{"formula": "TlNdBr4", "sg": "C2/c", "xc": "r2SCAN+rVV10", "formation energy from the elements [eV/atom]": -1.69}
{"formula": "Cd3PCl3", "sg": "Pnma", "xc": "r2SCAN+rVV10", "formation energy from the elements [eV/atom]": -0.97}